Formula  Symmetry  Case  expt.  Method  Remark  Result
LTO CuLa₂O₄  -  substitutional scandium on the lanthanum site, 1-in-8 replacement  -  r²SCAN  doubtful: the result may have an error that comes from the set-up or the analysis  avg. dopant–NN distance (8 neighbors) 2.382 Å
Pt₆Y₂Si  R-3m  (0001) face, film thickness 11.5 Å  -  r²SCAN  doubtful  workfunction 4.9 eV
InAs  -  -  -  r²SCAN+rVV10  -  calculated energy gap between occupied and unoccupied states 0.132 eV
In2GaTe2Se  Imm2  (100) surface, 6.3 Å film  -  GGA-PBEsol  -  specific surface energy 0.4 J/m²
Al₅P₄Sb  I-4  -  -  HISS+SOC  doubtful  m_e* 0.31 m_e
Ni₄Pd₃Cu₃La₂  Cmmm  -  -  HSE  -  DOS near E_F (about ±0.4 eV) 0.353 states/eV per atom
SrAu2Ga  P63/mmc  (11-20) surface, 11.3 Å film  -  PET-OMAD-S (machine-learned potential)  -  specific surface energy 0.7 J/m²
Zn₃AuCa  I4mm  (100) face, film thickness 8.1 Å  -  HSE  -  calculated band-gap energy 0.0 eV
NaHSe  Ama2  neutral sodium vacancy, 24-atom supercell  -  GGA-PBEsol  -  net spin magnetisation per cell 0.999 μB; max. atomic spin moment m_s 0.038 μB
Sn₃Ge₃Si  Imm2  neutral interstitial silicon, relative to the pure elements, supercell of 28 atoms  -  GGA-PBEsol  -  E_f 1.7 eV
In₂KClBr₂  I4/mmm  (110) face, film thickness 9.6 Å  -  GGA-PBEsol  -  ionisation energy 4.5 eV
Zn₄CdS₃Te₂  Imm2  (010) face, film thickness 6.1 Å  -  MACE-MPA-0+D3(BJ) (machine-learned potential)  -  specific surface energy 0.5 J/m²
InCd₂NaS₄  I-42m  (100) face, film thickness 6.0 Å  -  DFT-LDA  doubtful: it includes the strain energy of another functional's geometry  specific surface energy 0.7 J/m²
AgPd₄  R-3m  (10-11) face, film thickness 7.1 Å  -  PET-OMat-S (machine-learned potential)  -  specific surface energy 1.4 J/m²
Ta5Mo4Pt  P4/mmm  (101) surface, 12.6 Å film  -  r²SCAN  doubtful: the cells may differ in a second way, such as a distortion that only some of them made, so their differences needn't come from the stated change  average nearest-neighbor distance 2.688 Å; separation of the closest pair of atoms 2.590 Å
CsCl-type LaIn  Pm-3m  -  a = 3.985 Å (CsCl type, 298 K)  r²SCAN  -  unit-cell parameter a 3.958 Å
Pb₃S₂I₂  C2/m  (001) face, film thickness 16.2 Å  -  HISS+SOC  -  electron affinity 4.3 eV
TiHf₅Te₆  P-62m  -  -  HSE  -  calculated band-gap energy 0.0 eV
Cu₄FeS₄  I-42m  substitutional manganese on the iron site, 1-in-4 replacement  -  r²SCAN  -  DOS near E_F (about ±0.4 eV) 0.369 states/eV per atom; spin polarization P close to the Fermi level 64.31 %; net spin magnetisation per cell 15 μB; max. atomic spin moment m_s 3.600 μB
Ti7NbN8  R-3m  H substituting for N (site 2 of 4), 12.5% H  -  MS-PBEl  -  DOS near E_F (about ±0.4 eV) 0.376 states/eV per atom
Cs₄La₄Se₃STe₄  R3m  -  -  r²SCAN+D4  -  calculated band-gap energy 2.0 eV
ZnCd₄O₅  R3m  (11-20) face, film thickness 5.2 Å  -  vdW-DF-C09  -  electron affinity 4.5 eV
Ca₂SF₂  P-3m1  -  -  PET-MAD-S 1.6 (machine-learned potential)  -  formation energy per atom -3.5 eV atom⁻¹
Mo₂FeCsO₈  P-3  neutral iron on the molybdenum site, 36-atom supercell  -  evGW@r²SCAN  not the ground state  calculated widest band gap in the vicinity of the Fermi level 4.730 eV; calculated energy gap between occupied and unoccupied states 4.730 eV
PtMg₄Si₂  R-3m  -  -  r²SCAN+SOC  -  DOS near E_F (about ±0.2 eV) 0.363 states/eV per atom
Mg3Cd3S2Se4  P3m1  Cl substituting for S (next to 4 Mg), 1 in 8  -  LAK  doubtful: it includes the strain energy of another functional's geometry  substitution energy E_sub 1.3 eV
Ba2MgAu4Ge3  C222  In substituting for Ge (5-fold site), 1 in 9  -  HSE12  -  DOS near E_F (about ±0.4 eV) 0.339 states/eV per atom
HfWTi2O8  -  (100) film, about 10 Å thick ({100} on the underlying tetragonal axes)  -  r²SCAN  doubtful: the cell isn't fully relaxed  workfunction 4.9 eV
TiGeO4  P21/c  (001) surface, 7.4 Å film  -  GGA-PBEsol  -  electron affinity 4.8 eV
Au₂K₃RbP₂  Pm  substitutional cesium on the potassium site (site 2 of 3), 1-in-12 replacement  -  HSE  -  calculated widest band gap in the vicinity of the Fermi level 1.458 eV; calculated energy gap between occupied and unoccupied states 1.458 eV
Al₄Pd₃PtCa₂  P-4m2  neutral platinum vacancy, 40-atom supercell  -  HSE  -  DOS near E_F (about ±0.4 eV) 0.369 states/eV per atom
VNiGe  P21/m  (001) surface, 6.7 Å film  -  GGA-PBEsol  -  calculated band-gap energy 0.0 eV